Simulation summary

DFT (PBEsol) run on ZrN [P-6m2] (remark: doubtful) finished: mean carrier speed at the Fermi energy = 3.192 10⁵ m/s